DFT results

r2SCAN gives a Ga atom (with a share of the trapped electrons; neighbours O at 1.88, 1.95 and 1.95 Å; nearest metal In at 3.01 Å; 1.35 Å from the defect) at an O vacancy (charge 0; the missing O was bonded to 1 In and 2 Ga; nearest metals Ga at 1.3 Å, In at 1.9 Å, Ga at 2.0 Å, Zn at 3.3 Å and Ga at 3.4 Å) in amorphous In-Ga-Zn oxide (In:Ga:Zn = 1:4:1) (remark: such values missed their lab check; a learned potential made the glass; the sign means little, as η is near 1) a ⁷¹Ga quadrupolar coupling constant C_Q of -17.1 MHz and an EFG asymmetry parameter η of 1.
LAK on r2SCAN geometries gives a Ga atom (bonded to 3 O and 1 H; to 4 O without the defect; 1.73 Å from the defect) at an O vacancy holding one H (charge +1; as H on metal; the missing O was bonded to 3 Ga; nearest metals Ga at 1.6 Å, Ga at 1.9 Å, Ga at 3.0 Å, Ga at 3.2 Å and Ga at 3.6 Å) in amorphous ternary oxide containing gallium and zinc in a mole ratio of 5 to 1 (remark: such values missed their lab check; a learned potential made the glass; includes a lasting rearrangement of the glass) a ⁷¹Ga quadrupolar coupling constant C_Q of -32.2 MHz.
LAK on r2SCAN geometries predicts that a Ga atom (bonded to 4 O at 1.82 to 1.91 Å) in In-Ga-Zn oxide (amorphous, 5:1:6 metal atomic ratio) (defect-free, quenched sample 7) (remark: such values missed their lab check; a learned potential made the glass) has a ⁷¹Ga quadrupolar coupling constant C_Q of -16.3 MHz.
LAK on r2SCAN geometries gives a Ga atom (bonded to 4 O; 4.00 Å from the defect) at interstitial H (charge +1; as a hydroxyl; nearest metals Ga at 2.5 Å, Zn at 2.6 Å, Ga at 3.2 Å, Zn at 3.3 Å and Ga at 3.3 Å) in amorphous Ga-Zn oxide (Ga:Zn = 2:1) (remark: such values missed their lab check; a learned potential made the glass; includes a lasting rearrangement of the glass; the sign means little, as η is near 1) a ⁷¹Ga quadrupolar coupling constant C_Q of -6.1 MHz.
LAK on r2SCAN geometries gives a Ga atom (bonded to 4 O at 1.82 to 1.87 Å) (the higher in coupling of 2 such) in amorphous Ga2O3 (defect-free, quenched sample 8) (remark: such values missed their lab check; a learned potential made the glass; the sign means little, as η is near 1) a ⁷¹Ga quadrupolar coupling constant C_Q of 20.2 MHz.
r2SCAN with semicore states predicts that a Ga atom (bonded to 4 O at 1.81 to 1.91 Å) in amorphous ternary oxide containing indium and gallium in a mole ratio of 3 to 1 (defect-free, quenched sample 6) (remark: such values missed their lab check; a learned potential made the glass) has a ⁷¹Ga quadrupolar coupling constant C_Q of -26.9 MHz.
LAK on r2SCAN geometries predicts that a Ga atom (bonded to 4 O at 1.81 to 1.88 Å) (the higher in coupling of 2 such) in amorphous ternary oxide containing indium and gallium in a mole ratio of 1 to 5 (defect-free, quenched sample 6) (remark: such values missed their lab check; a learned potential made the glass) has a ⁷¹Ga quadrupolar coupling constant C_Q of 22.3 MHz.
HSE06 on r2SCAN geometries predicts that a Ga atom (bonded to 4 O; 2.59 Å from the defect) at an O vacancy holding one H (charge -1; as H on metal; the missing O was bonded to 1 In, 1 Ga and 1 Zn; nearest metals Zn at 1.7 Å, In at 1.9 Å, Ga at 2.3 Å, Ga at 2.6 Å and Ga at 3.1 Å) in amorphous-phase InGaZnO4 (remark: such values missed their lab check; a learned potential made the glass; it may ionize in a larger cell; metals trap two of the electrons, and in HSE06 such forms are almost never as stable as charge +1) has a ⁷¹Ga quadrupolar coupling constant C_Q of -20.3 MHz.
LAK on r2SCAN geometries predicts that a Ga atom (with a share of the trapped electrons; neighbours O at 1.92, 1.94 and 2.04 Å; nearest metal In at 2.76 Å; 1.43 Å from the defect) at an O vacancy with one H 2.8 Å away (charge -1; as H on metal; the missing O was bonded to 3 In and 1 Ga; the metals nearest to the vacant site are Ga at 1.4 Å, In at 2.0 Å, In at 2.5 Å, In at 3.6 Å and Ga at 3.9 Å) in In-Ga-Zn oxide (amorphous, 3:1:1 metal atomic ratio) (remark: such values missed their lab check; a learned potential made the glass; metals trap two of the electrons, and in HSE06 such forms are almost never as stable as charge +1; the sign means little, as η is near 1) has a ⁷¹Ga quadrupolar coupling constant C_Q of 24.6 MHz and an EFG asymmetry parameter η of 0.93.
r2SCAN gives a Ga atom (bonded to 4 O; 3.96 Å from the defect) at an O vacancy (charge 0; the missing O was bonded to 4 Zn; nearest metals Zn at 1.8 Å, Zn at 1.8 Å, Zn at 1.9 Å, Zn at 3.0 Å and Ga at 3.3 Å) in amorphous ternary oxide containing gallium and zinc in a mole ratio of 1 to 1 (remark: such values missed their lab check; a learned potential made the glass; the sign means little, as η is near 1) a ⁷¹Ga quadrupolar coupling constant C_Q of -18.4 MHz and an EFG asymmetry parameter η of 0.94.
HSE06 on r2SCAN geometries gives a Ga atom (bonded to 4 O; to 5 O without the defect; 2.23 Å from the defect) at an O vacancy holding one H (charge -1; as H on metal; the missing O was bonded to 1 In and 3 Ga; nearest metals Ga at 1.7 Å, Ga at 1.9 Å, Ga at 2.2 Å, In at 2.5 Å and Ga at 3.4 Å) in amorphous ternary oxide containing indium and gallium in a mole ratio of 1 to 2 (remark: such values missed their lab check; a learned potential made the glass; it may ionize in a larger cell; metals trap two of the electrons, and in HSE06 such forms are almost never as stable as charge +1) a ⁷¹Ga quadrupolar coupling constant C_Q of 21.1 MHz.
LAK on r2SCAN geometries predicts that a Ga atom (bonded to 4 O; to 5 O without the defect; 2.46 Å from the defect) at an O vacancy holding one H (charge +1; as H on metal; the missing O was bonded to 1 In and 2 Ga; nearest metals Ga at 1.9 Å, Ga at 2.5 Å, In at 2.6 Å, In at 2.9 Å and Ga at 3.6 Å) in amorphous ternary oxide containing indium and gallium in a mole ratio of 2 to 1 (remark: such values missed their lab check; a learned potential made the glass) has a ⁷¹Ga quadrupolar coupling constant C_Q of 13.6 MHz.
LAK on r2SCAN geometries predicts that a Ga atom (bonded to 4 O at 1.82 to 1.92 Å) in In-Ga-Zn oxide (amorphous, 2:1:3 metal atomic ratio) (defect-free, quenched sample 7) (remark: such values missed their lab check; a learned potential made the glass) has a ⁷¹Ga quadrupolar coupling constant C_Q of 21.1 MHz.
LAK on r2SCAN geometries predicts that a Ga atom (bonded to 5 O; 3.90 Å from the defect) at an O vacancy holding one H (charge +1; as H on metal; the missing O was bonded to 2 Ga and 1 Zn; nearest metals Zn at 1.9 Å, Ga at 2.0 Å, Ga at 2.4 Å, Zn at 3.2 Å and Ga at 3.3 Å) in amorphous ternary oxide containing gallium and zinc in a mole ratio of 1 to 2 (remark: such values missed their lab check; a learned potential made the glass) has a ⁷¹Ga quadrupolar coupling constant C_Q of -20.2 MHz.
LAK on r2SCAN geometries predicts that a Ga atom (bonded to 4 O; 3.37 Å from the defect) at an O vacancy with one H 3.0 Å away (charge -1; as H on metal; the missing O was bonded to 2 Ga and 1 Zn; the metals nearest to the vacant site are Zn at 1.8 Å, In at 2.0 Å, In at 2.5 Å, Ga at 3.3 Å and Ga at 3.5 Å) in In-Ga-Zn oxide (amorphous, 2:3:1 metal atomic ratio) (remark: such values missed their lab check; a learned potential made the glass; metals trap two of the electrons, and in HSE06 such forms are almost never as stable as charge +1; includes a lasting rearrangement of the glass) has a ⁷¹Ga quadrupolar coupling constant C_Q of 12.9 MHz.
HSE06 on r2SCAN geometries predicts that a Ga atom (bonded to 4 O; 3.17 Å from the defect) at an O vacancy holding one H (charge -1; as H on metal; the missing O was bonded to 1 In, 1 Ga and 1 Zn; nearest metals Ga at 1.8 Å, Zn at 2.1 Å, In at 2.6 Å, Zn at 3.0 Å and Ga at 3.2 Å) in In-Ga-Zn oxide (amorphous, 1:2:1 metal atomic ratio) (remark: such values missed their lab check; a learned potential made the glass; it may ionize in a larger cell; metals trap two of the electrons, and in HSE06 such forms are almost never as stable as charge +1) has a ⁷¹Ga quadrupolar coupling constant C_Q of -13.1 MHz.